fluorite O2Pa, point defect Zr_Pa, 1 in every 8 substituted; HSE06 hybrid DFT; substitution energy 0.81 eV
TaNb2Ge6 in C222; MACE-MPA-0 (machine-learned potential); shear modulus (Hill average) 113.0 GPa; Young's modulus (Hill average) 281.1 GPa; Poisson's ratio (Hill average) 0.244; longitudinal speed of sound in a polycrystal 6.054 km/s; transverse speed of sound in a polycrystal 3.524 km/s; elastic Debye temperature 459.3 K
ZnGa2S2TeSe in P1; PET-OMat-S (machine-learned potential); bulk modulus 38 GPa
L21 Fe2MnSi; HISS (remark: doubtful: the run may have ended in a false, metastable or unconverged electronic or spin state); density of states within about 0.4 eV of the Fermi level 0.561 states/eV per atom; spin polarisation near the Fermi level -53.97 %; largest spin moment on one atom 3.142 μB
ordered Ta0.75Nb0.25Ru in P4/mmm, No. 123, point defect Pt_Ru (site 4 of 4), with 6.25% platinum; SOGGA; density of states within about 0.4 eV of the Fermi level 0.802 states/eV per atom
intermetallic Ta3Cu2 in I4/mmm, No. 139, point defect v_Ta^{0} (14-fold site), 25-atom host supercell, Cu-rich regime; SG4 (remark: doubtful: it includes the strain energy of another functional's geometry); formation energy 3.30 eV
As2Nb5Si in C2/c, No. 15, point defect H_i^{0}, 32-atom supercell, referenced to the pure elements; optB88-vdW (remark: doubtful: it includes the strain energy of another functional's geometry); formation energy 0.20 eV
chalcopyrite CuGaS2, point defect Se_S, 1 in every 16 substituted; SevenNet-0 (machine-learned potential); substitution energy 0.25 eV
RhNiCuZn in F-43m, (110) surface, 10.2 Å film; HSE06 hybrid DFT (remark: doubtful: the cells may be in different spin or electronic states, so their differences needn't come from the stated change); work function 4.78 eV
intermetallic AgCuNiSn in P2_1/m, No. 11, (010) surface plane, 6.5 Å slab; DFT-LDA; work function 4.73 eV
lithium silver aluminum selenide LiAgAl2Se4 in I-4, No. 82; r2SCAN meta-GGA; shear modulus (Hill average) 18.58 GPa; Young's modulus (Hill average) 49.43 GPa; elastic constant C11 66.73 GPa; elastic constant C12 36.69 GPa; elastic constant C13 42.09 GPa; elastic constant C33 61.49 GPa
Bi2InSbTe6 in Imm2, (010) surface, 9.5 Å film; r2SCAN meta-GGA (remark: doubtful: it includes the strain energy of another functional's geometry); surface energy 0.19 J/m2
Pb3SeSnTe3 in R3m, No. 160, point defect As_Te (site 1 of 3), 1 in every 12 substituted; HSE06 hybrid DFT (remark: doubtful: the cells may differ in a second way, such as a distortion that only some of them made, so their differences needn't come from the stated change); calculated widest gap near the Fermi level 0.656 eV
intermetallic TaRh, (001) slab, thickness ≈ 11 Å, indexed as {0001} in the underlying hexagonal cell, Ir substituted for the outermost Rh; HSE06 hybrid DFT (remark: doubtful: the cells may differ in a second way, such as a distortion that only some of them made, so their differences needn't come from the stated change); density of states within about 0.2 eV of the Fermi level 0.486 states/eV per atom
RhCo2Ni2Al5 in P4/mmm; MACE-MPA-0 (machine-learned potential); lowest optical phonon at the zone centre (negative if imaginary) 87.04 cm⁻¹
TlMnSbI6 in P312, (11-20) surface, 3.8 Å film; PBEsol+DMFT; largest lasting moment of a d shell in the paramagnet 4.866 μB; largest instantaneous moment of a d shell 4.880 μB